First-principles data

Formula; System; Method; Remark; Result
gaseous CoCl2⁻; anion of: cobalt dichloride; ωB97M-V//ωB97X-D3(BJ); -; multiplicity of the electronic ground state 3
gaseous SiCl2(CH2CH2CH3); -; ωB97M-V//ωB97X-D3(BJ); -; ground-state spin multiplicity (2S+1) 2
gaseous MoOCl(OMe)⁺; cation of: chloro(methoxo)oxomolybdenum; ωB97M-V//ωB97X-D3(BJ); -; multiplicity of the electronic ground state 2
gaseous Zr(NEtMe); name: (ethylmethylamido)zirconium; ωB97M-V//ωB97X-D3(BJ); a ground state's spin is unsure; multiplicity of the electronic ground state 2